* ReTa11Ge24 (space group C222): r²SCAN density 11.36 g/cm³, energy above competing phases 60 meV/atom, cohesive energy 5.38 eV/atom, states at Fermi level 0.31 per eV per atom
* Au18Ba3Cs2 (space group R-3m): r2SCAN+rVV10 density 12.57 g/cm³, energy above competing phases 42 meV/atom, cohesive energy 3.73 eV/atom, states at Fermi level 0.28 per eV per atom
* CaB4O7 (space group Pnma): r²SCAN density 3.35 g/cm³, energy above competing phases 17 meV/atom, cohesive energy 6.68 eV/atom
* Be15Sc2Si2 (space group R-3m): r²SCAN density 2.49 g/cm³, energy above competing phases 83 meV/atom, cohesive energy 4.06 eV/atom, states at Fermi level 0.19 per eV per atom
* FeSiO3 (space group P21/c): r²SCAN density 4.01 g/cm³, energy above competing phases 71 meV/atom, cohesive energy 5.89 eV/atom [observed: density 4.005 g/cm³ (clinoferrosilite, 298 K, X-ray diffraction)]
* Ru3ZrC (space group Pm-3m): HSE06 density 10.19 g/cm³, energy above competing phases -124 meV/atom
* Sn7Ba6S20 (space group C2/c): r2SCAN+rVV10 density 4.22 g/cm³, energy above competing phases 18 meV/atom, cohesive energy 4.28 eV/atom [observed: Sn7Ba6S20 (monoclinic): density 4.236 g/cm³ (calculated from lattice parameters, X-ray)]
* CsNb3SnSb2 (space group P-3m1): r2SCAN+rVV10 density 6.77 g/cm³, energy above competing phases 35 meV/atom, cohesive energy 4.69 eV/atom, states at Fermi level 0.19 per eV per atom
* AgBiCu15Ga8Al7Te32 (space group P1): HSEsol density 5.83 g/cm³, energy above competing phases 24 meV/atom
* Al32AsP31 (space group P-43m): r²SCAN density 2.39 g/cm³, energy above competing phases 1 meV/atom, cohesive energy 4.22 eV/atom
* Zn3Zr2Li (space group P4332): r²SCAN density 6.37 g/cm³, energy above competing phases 40 meV/atom, cohesive energy 3.15 eV/atom, states at Fermi level 0.36 per eV per atom
* Ti2InOTe2 (space group P4/mmm): r²SCAN density 5.74 g/cm³, cohesive energy 4.52 eV/atom, states at Fermi level 0.408 per eV per atom